Compound	Symmetry	Case	Functional	Result
orthorhombic GaAl4P5	Imm2	(010) facet, top layer AlP, then AlP and GaP	r2SCAN	outward relaxation of surface Al atoms relative to the slab center -0.44 Å; outward relaxation of surface P atoms relative to the slab center 0.16 Å
triclinic CaNiP2O7	P-1	(001) facet, top layer half a plane of O, then half a plane of O and Ca	r2SCAN+U	outward relaxation of surface O atoms relative to the slab center -0.31 Å
HoCu4Ag	F-43m	(110) surface, ending in half a plane of Cu over HoCu2Ag	r2SCAN	outward relaxation of surface Cu atoms relative to the slab center -0.17 Å
monoclinic Co3In2O8	C2/m	(100) facet, top layer In, then 4 O	r2SCAN	outward relaxation of surface In atoms relative to the slab center -0.84 Å
Ag2CdSiSe2S2	C2	(001) surface, ending in half a plane of Cd over Se	r2SCAN	outward relaxation of surface Cd atoms relative to the slab center -1.35 Å
orthorhombic Cu3Si	Pmmn	(100) facet, top layer Cu3Si, then Cu3Si	r2SCAN	outward relaxation of surface Cu atoms relative to the slab center 0.02 Å; outward relaxation of surface Si atoms relative to the slab center 0.06 Å
C5H6N3NaO7	P21/m	(101) surface, ending in Na over H2N	r2SCAN+rVV10	outward relaxation of surface Na atoms relative to the slab center -0.58 Å
orthorhombic KCuUS3	Cmcm	(011) facet, top layer Cu, then 2 S	r2SCAN	outward relaxation of surface Cu atoms relative to the slab center -0.40 Å
rhombohedral Sc4Pd2AuZn	R-3m	(10-11) facet, top layer half a plane of Zn, then Sc	r2SCAN	outward relaxation of surface Zn atoms relative to the slab center -0.09 Å
orthorhombic Cu2ZnSnS4	Pmn21	(110) facet, top layer S, then Zn	r2SCAN	outward relaxation of surface S atoms relative to the slab center 0.07 Å
tetragonal Ta9VO25	I-4	(100) facet, top layer O, then Ta (out of TaO), O (out of TaO2), half a plane of O, TaO (out of TaO2), O (out of TaO) and O	r2SCAN	outward relaxation of surface O atoms relative to the slab center 0.26 Å
monoclinic RbInS2	C2/c	(110) facet, top layer In, then 2 S and S	r2SCAN+rVV10	outward relaxation of surface In atoms relative to the slab center -0.45 Å